Simulation summary

TiO2 [#62], +0.75% shear strain between [100] and [010] by GGA-PBE -> electron effective mass 2.03 m_e [expt.: unstrained TiO2 (anatase, I41/amd): electron mass = 1 m_e (smallest effective mass, slightly oxygen-deficient)]